Simulation summary

Ca3Au2Zn2Sb4 (No. 164), neutral V_Ca (12-fold site), 44-atom cell by HSE06 => average DOS within approximately ±0.4 eV of the Fermi level 0.121 states/eV per atom
(110) VMoRu surface (No. 129), 8.5 Å film by r2SCAN+SOC (remark: doubtful: it includes the strain energy of another functional's geometry) => γ_surf 2.72 J/m²
YNiSn (No. 157), As_Sn, 1 in 9 by HSE06 => average DOS within approximately ±0.4 eV of the Fermi level 0.279 states/eV per atom
AgInSeTe (No. 9) by LAK => electron band mass 0.09 m_0
(0001) Ir2CoAl4 surface (No. 166), 6.6 Å film by PBEsol+DMFT => largest screened d-shell local moment in the paramagnetic phase 0.237 μB, largest instantaneous d-shell magnetic moment 1.347 μB, quasi-particle mass in units of the bare band mass 1.173
PdS (P42/mmc), (101) surface, 6.0 Å film by PBEsol => work function Φ 5.68 eV
IrSn2, (311) film, about 8 Å thick by vdW-DF-cx => work function Φ 4.66 eV
(11-20) ZnBi2O6 surface (No. 162), 10.9 Å film by optPBE-vdW => E_vac − E_VBM 7.91 eV
LaB4C4 (No. 187) by r²SCAN => heat of formation -0.21 eV per atom
ZrS2 (No. 166), 2D form, 2 layers by rVV10 => electron band mass 0.50 m_0
Hg3Zn4Te7 (No. 1), In_Zn (site 2 of 4), 1 in 8 by r²SCAN => calculated maximum gap around the Fermi energy 0.405 eV, calculated energy gap between occupied and unoccupied states 0.000 eV
Zn3CdSTe3 (No. 160) by Stillinger-Weber (force field) => average volume per atom 27.4 Å3/atom
IrSnTe4 (No. 12) by r²SCAN => average DOS within approximately ±0.2 eV of the Fermi level 0.375 states/eV per atom
BaPd2SnSb (P4/nmm) by optB88-vdW => average DOS within approximately ±0.4 eV of the Fermi level 0.531 states/eV per atom
Rb2ZnP2Se6 (No. 2), Sb_Se (site 5 of 6), 1 in 24 by PBEsol => ΔE_sub 1.69 eV
Ti6CoIn2 (No. 189), Pb_In, 1 in 6 by LDA (remark: doubtful: it includes the strain energy of another functional's geometry) => ΔE_sub -0.05 eV
HfZrSn2O8 (Pm), neutral Zr-on-Sn antisite (site 1 of 2), 24-atom cell, from the pure elements by LDA (remark: doubtful: it includes the strain energy of another functional's geometry) => formation energy E_f -5.88 eV
PdGeS2Te (No. 12) by mBEEF (remark: doubtful: it includes the strain energy of another functional's geometry) => heat of formation -0.37 eV per atom
Au4CuInSn6 (P1), neutral Sn vacancy (next to 3 Au and 1 Cu), 24-atom cell by r²SCAN => average DOS within approximately ±0.4 eV of the Fermi level 0.394 states/eV per atom
(11-20) RbCrSe2 surface (No. 160), 7.6 Å film by PBEsol (remark: doubtful: the gap is so narrow that the bands may be crossed or inverted) => calculated bandgap 0.05 eV
GeBi2S4 (No. 166), 2D form, 1 layer by optB86b-vdW => hole effective mass (harmonic mean over directions) 0.923 m_0
RaGa2Br6 (No. 146), 2D form, 4 layers by rVV10 (remark: doubtful) => electron affinity (EA) 4.18 eV
In3AlAsSb3 (No. 38), Ge_As, 1 in 4 by r²SCAN => ΔE_sub 1.23 eV
CaLa2Pd3 (No. 123), Sr_La, 1 in 8 by r²SCAN => average DOS within approximately ±0.4 eV of the Fermi level 0.532 states/eV per atom
(010) NbRhNi surface (No. 38), 7.2 Å film by r²SCAN => average DOS within approximately ±0.2 eV of the Fermi level 0.910 states/eV per atom
B2NP (No. 160) by PET-MAD-S 1.6 (machine-learned potential) => lowest zone-centre optic mode frequency (negative when imaginary) 198.1 cm^-1
(110) RhNi4 surface (No. 87), 11.9 Å film by r2SCAN+rVV10 => average DOS within approximately ±0.2 eV of the Fermi level 1.121 states/eV per atom, spin polarization around the Fermi energy -74.03 %, maximum atom-resolved spin moment 1.041 μB
Cs2AuBi (No. 63) by PBEsol => a 11.74 Å, b-axis length 7.913 Å, lattice parameter c 7.285 Å
Rb2CoS2 (No. 72) by r2SCAN+rVV10 (remark: not the ground state; doubtful: the cells may be in different spin or electronic states, so their differences needn't come from the stated change) => calculated maximum gap around the Fermi energy 0.735 eV, calculated energy gap between occupied and unoccupied states 0.735 eV
(100) YIrPtSi2 surface (No. 129), 8.2 Å film by r²SCAN => avg. NN distance rNN 2.515 Å, extent of the slab's atomic coordinates along the surface normal 6.462 Å, shortest interatomic distance d_min 2.346 Å
(110) KBaSb surface (No. 216), 8.6 Å film by HISS => E_vac − E_VBM 3.38 eV
thortveitite-type Sc2Ge2O7, Y_Sc, 1 in 6 by HSE06 => calculated maximum gap around the Fermi energy 6.192 eV, calculated energy gap between occupied and unoccupied states 6.192 eV